Calculations on Pd6Pt2Al in P42/mnm with r²SCAN yield a states at Fermi level with spin-orbit coupling of 1.14 per eV per atom.
With r2SCAN+rVV10 shifted to the HSE06 gap, we obtain for MgIBr in P2_1/m a refractive index at long wavelengths of 1.95, an electronic permittivity of 3.80, a refractive index at 589 nm of 2.00, a birefringence at long wavelengths of 0.031, a birefringence at 589 nm of 0.036 and a Abbe number of 28.
With r²SCAN, we obtain for YSc3Se6 in P2_1/m an electron density of states mass of 0.99 m_e, an effective density of conduction states at 300 K of 2.5e+19 per cm³, a distance to the next conduction band of 0.33 eV, a hole mass of 0.77 m_e, a hole density of states mass of 1.4 m_e and an effective density of valence states at 300 K of 4e+19 per cm³.
With r2SCAN+rVV10, we obtain for C6H5N2O6Rb in P21/c a distance to the next valence band of 0.00 eV.